## CGe₄Si₃ (space group R3m), Al_{Ge} center (site 2 of 4), 1 out of 16
DFT (PBEsol) results
density of states within about 0.4 eV of the Fermi energy: 0.123 states/eV per atom

## N₂NbZr (space group P6̄m2)
DFT (PBE) results
density of states within about 0.4 eV of the Fermi energy: 0.372 states/eV per atom

## RuAl2 (space group P4/mmm), Ge substituting for Al, 1 in 16
DFT (PBEsol) results
density of states within about 0.4 eV of the Fermi energy: 0.373 states/eV per atom

## Cu₂O (space group Pn3̄m)
HSEsol results
calculated minimum direct band gap: 2.035 eV
measured: band gap = 2.0 eV (0 K)